Compound & Case & Functional & Remark & Lowest principal value of the elastic dipole tensor for q = +1, E$_F$ = E$_{VBM}$ (positive = expansive) [eV] & Middle of the three eigenvalues of the elastic dipole P, charge state q = +1, Fermi level pinned at the VBM, P > 0 for expansion [eV] & Largest elastic dipole eigenvalue at charge +1, Fermi energy at the valence-band maximum (positive if the lattice expands) [eV] \\
\hline
β-Si$_3$N$_4$ & B–C complex (BSi–CN), in its lowest form at each charge & HSE06 & the supercell may bias an open shell's anisotropy; not checked against measurements & -24.8 & 2.6 & 8.6 \\